Sn2SiGeO8 (#71), fluorine replacing oxygen (F_O) (next to 1 Ge, 1 Si and 1 Sn), 1-in-16 replacement by DFT-r2SCAN => cell parameter a 6.112 Å, b lattice parameter 6.369 Å, lattice parameter c 6.568 Å, per-atom volume change ΔV/V_0 3.540 %